DFT results

## TiMnTe4 (P-3m1), +1.5% biaxial strain in the (0001) plane
rev-vdW-DF2 results
out-of-plane strain normal to (0001): -1.574 %

## Cl₆K₂NaY (R-3, #148), +3% biaxial strain in the (0001) plane
HSE06 results
out-of-plane strain normal to (0001): -2.591 %

## Al₄Ga₄Se₇Te (P3m1, #156), +0.75% biaxial strain in the (0001) plane
r2SCAN+D3(BJ) results
out-of-plane strain normal to (0001): -0.426 %

## AsGa₂N (R3m, #160), -0.8% biaxial strain in the (0001) plane
r2SCAN results
out-of-plane strain normal to (0001): 0.407 %

## Bi2RuAlO6 (R-3), +0.5% biaxial strain in the (0001) plane
r2SCAN results
out-of-plane strain normal to (0001): -0.320 %

## Ga₂S₂Te (R-3m, #166), -3% biaxial strain in the (0001) plane
r2SCAN+D3(BJ) results
out-of-plane strain normal to (0001): 2.097 %

## Al₄InN₂P₃ (R3m, #160), +1% biaxial strain in the (0001) plane
HSE06 results
out-of-plane strain normal to (0001): -0.562 %

## Br₄I₂Sn₃ (P-3m1, #164), +1% biaxial strain in the (0001) plane
r2SCAN+rVV10 results
out-of-plane strain normal to (0001): -1.260 %

## Br₆MgV (R-3, #148), -1.5% biaxial strain in the (0001) plane
r2SCAN results
out-of-plane strain normal to (0001): 0.938 %

## Cs₂HgRb₂Sb₂ (R-3m, #166), +2% biaxial strain in the (0001) plane
HSE06 results
out-of-plane strain normal to (0001): -0.841 %

## PdNi3Au3In3 (P3m1), -2.4% biaxial strain in the (0001) plane
r2SCAN results
out-of-plane strain normal to (0001): 2.162 %

## CsHgN3O6 (R3), -1.5% biaxial strain in the (0001) plane
HSE06 results
out-of-plane strain normal to (0001): 1.610 %

## AuBiIn₂Sn (P3m1, #156), -1.5% biaxial strain in the (0001) plane
r2SCAN results
out-of-plane strain normal to (0001): 1.976 %

## CoMn₅Ni (R3m, #160), -1% biaxial strain in the (0001) plane
r2SCAN results
out-of-plane strain normal to (0001): 0.543 %

## Nb4W2Mo3 (P-3m1), +0.5% biaxial strain in the (0001) plane
r2SCAN results
out-of-plane strain normal to (0001): -0.579 %

## rhombohedral lanthanum cobaltate, -0.5% biaxial strain in the (0001) plane
r2SCAN results
out-of-plane strain normal to (0001): 0.400 %

## Nb4Mo2Co7 (R3m), +1.2% biaxial strain in the (0001) plane
PBEsol results
out-of-plane strain normal to (0001): -0.807 %

## HfS₂Te₂W (P-3m1, #164), -0.5% biaxial strain in the (0001) plane
r2SCAN+D3(BJ) results
out-of-plane strain normal to (0001): 0.201 %

## C14 TaCo2 (P63/mmc), -0.5% biaxial strain in the (0001) plane
r2SCAN results
out-of-plane strain normal to (0001): 0.370 %

## Al₅GaN₅Sb (P3m1, #156), +2.25% biaxial strain in the (0001) plane
r2SCAN+rVV10 results
out-of-plane strain normal to (0001): -1.020 %

## Al₃InS₄ (P6₃mc, #186), +3% biaxial strain in the (0001) plane
HSE06+D3 results
out-of-plane strain normal to (0001): -1.494 %

## CoIn₈ (P-62m, #189), +1.5% biaxial strain in the (0001) plane
r2SCAN results
out-of-plane strain normal to (0001): -1.921 %

## Ti2SiMoC4 (P3m1), -3% biaxial strain in the (0001) plane
r2SCAN results
out-of-plane strain normal to (0001): 2.306 %

## MoP (P63/mmc), -1% biaxial strain in the (0001) plane
r2SCAN results
out-of-plane strain normal to (0001): 0.695 %

## HfS₂Se₄Zr₂ (P3m1, #156), +0.75% biaxial strain in the (0001) plane
r2SCAN+rVV10 results
out-of-plane strain normal to (0001): -0.378 %

## rocksaline MgMoN₂, -1.5% biaxial strain in the (0001) plane
PBEsol results
out-of-plane strain normal to (0001): 0.545 %

## Pb2Se3 (R-3c), -0.5% biaxial strain in the (0001) plane
r2SCAN+rVV10 results
out-of-plane strain normal to (0001): 0.647 %

## Mo₆Nb (R-3m, #166), +2.4% biaxial strain in the (0001) plane
r2SCAN results
out-of-plane strain normal to (0001): -2.152 %

## BaMnO₆Os (P312, #149), -3% biaxial strain in the (0001) plane
r2SCAN results
out-of-plane strain normal to (0001): 3.094 %

## Ba₂PbTe₃ (P-3m1, #164), +2% biaxial strain in the (0001) plane
HSE06 results
out-of-plane strain normal to (0001): -2.092 %

## Hf₂Se₄Te₂Zr (P-3m1, #164), +1.5% biaxial strain in the (0001) plane
r2SCAN+D3(BJ) results
out-of-plane strain normal to (0001): -0.805 %

## Al₂C₂NbZr₃ (P3m1, #156), -1% biaxial strain in the (0001) plane
r2SCAN results
out-of-plane strain normal to (0001): 0.719 %